First-principles data

Within transition-state theory on r2SCAN+rVV10, WF6 adsorbed on a full inhibitor layer of bis(dimethylamino)dimethylsilane (bound by SiMe2(NMe2)2 → SiC4H12N* + C2H6N*; 1.1 per nm²), less one molecule per cell, on clean TiN(100) surface (1.78 nm² supercell, gas pressure 10 Pa) (remark: not checked against measurements; its electronic state is in doubt; with estimated vibrations) is found to have a log10 of the equilibrium fractional coverage by the intact molecule, ignoring reactions (400 °C) of 0.0. Within optB88-vdW//rev-vdW-DF2, the reaction CH3CH* → CH3* + CH* on Al-terminated θ-CuAl2(001) (remark: not checked against measurements) is found to have a reaction energy (each species adsorbed separately) of -0.21 eV. Within HSE06 at r2SCAN's lattice, a N_Si center in diamond cubic Si in Fd-3m (-1 charge state, C_3v configuration) is found to have a mean distance from N to 3 Si neighbours (for the defect's N, 64-site cell, one k-point) of 1.831 Å. the isolated neutral Y–Zr diatomic system (lowest electronic state located, positive if the negative end points away from Zr) was studied in scalar-relativistic r2SCAN, where its dipole moment (2.2 Å apart) equals -1.40 D and its dipole moment (2.4 Å apart) equals 1.00 D. Within GGA-PBEsol, AlN:B (20.8 cat%), layered hexagonal structure with the layers fixed flat (stress-free, Al38B10N48 SQS supercell, one configuration) (remark: not checked against measurements) is found to have a lattice constant a of 3.111 Å and a lattice constant c of 4.466 Å. The reaction Si-O + HF → Si-F + H-O of one molecule with one Si-O bond in amorphous SiO2 (at one 1.63 Å bond picked as typical, with the attacked Si bonded to 4 O, and the leaving O to 2 Si at an angle of 126° to the bond) was studied in r2SCAN+rVV10 (remark: this method missed its lab check on reaction energies; a learned potential made the glass), where its free energy of reaction (each gas at 1 bar, 25 °C) equals 0.72 eV, its free energy of reaction (each gas at 1 bar, 400 °C) equals 1.29 eV and its free energy of reaction (each gas at 1 bar, 900 °C) equals 2.01 eV. Within rev-vdW-DF2, breakup of surface-bound N2 into 2 adsorbed N on NiSi2(111) terminated by Si (remark: the surface itself rearranges; a much lower path may exist) is found to have a N-N distance in the transition state (breaking bond) of 1.95 Å, a magnitude of the transition state's imaginary frequency (rigid slab) of 466 cm-1, a net Bader charge on the adsorbate in the transition state of -2.94 e and a zero-point correction to the forward barrier of -0.02 eV. Within r²SCAN, the coincidence interface of NiAl(110) with Ru(0001) (8:15 lattice match, 30° rotation, strains of -0.2% and -2.2% in Ru) (remark: not checked against measurements; an idealized interface) is found to have a work of cleaving inside the NiAl, leaving its interfacial layer attached of 3.58 J/m².